First-principles data

Compound; Case; Method; Result
[Hf(C3H2O4)(OH)3(H2O)]⁻ in aqueous solution; "distorted octahedral, singlet, ligand bound by 2 carboxyl O; ligand, in any protonation state: malonate"; ωB97M-V/SMD//B3LYP-D4 with no outer waters; "lowest hafnium–carboxyl oxygen Wiberg bond order 0.46; maximum Hf–O(carboxyl) Wiberg bond index (WBI) 0.47; smallest Wiberg bond order among the Hf–OH bonds 0.80; highest WBI among the Hf–OH bonds 0.84; Hf–O(water) Wiberg bond order 0.27"
Hf(C6H5O7)(OH)3²⁻ ion in water solution; "distorted octahedral, singlet, ligand bound by 1 alcohol OH and 2 carboxyl O, protonated at coordinated alcohol O; ligand, in any protonation state: citrate"; ωB97M-V/SMD//B3LYP-D4 with no outer waters; "lowest hafnium–carboxyl oxygen Wiberg bond order 0.40; maximum Hf–O(carboxyl) Wiberg bond index (WBI) 0.46; Wiberg bond order from Hf to the ligand's alcohol OH 0.33; smallest Wiberg bond order among the Hf–OH bonds 0.80; highest WBI among the Hf–OH bonds 0.83"
aqueous [Hf(C3H2O4)2(H2O)3] complex; "distorted pentagonal bipyramidal, singlet, ligand bound by 4 carboxyl O; ligand, in any protonation state: malonate"; ωB97M-V/SMD//B3LYP-D4 with no outer waters; "lowest hafnium–carboxyl oxygen Wiberg bond order 0.53; maximum Hf–O(carboxyl) Wiberg bond index (WBI) 0.64; lowest Hf–OH2 Wiberg bond index 0.37; largest Wiberg index between hafnium and any aqua ligand 0.38"
aqueous [Hf(C10H12N2O8)(H2O)2]; "dodecahedral, singlet, ligand bound by 2 amine N and 4 carboxyl O; ligand, in any protonation state: ethylenediaminetetraacetate"; ωB97M-V/SMD//B3LYP-D4 with no outer waters; "lowest hafnium–carboxyl oxygen Wiberg bond order 0.52; maximum Hf–O(carboxyl) Wiberg bond index (WBI) 0.55; lowest Wiberg bond order from Hf to the ligand's amine N 0.33; highest Wiberg bond order from Hf to the ligand's amine N 0.34; lowest Hf–OH2 Wiberg bond index 0.33; largest Wiberg index between hafnium and any aqua ligand 0.34"